DFT results

## MnZnSe2 (P-4m2)
HSE06 hybrid DFT results
remark: not the ground state; doubtful: it includes the strain energy of another functional's geometry
energy of formation: -0.8 eV per atom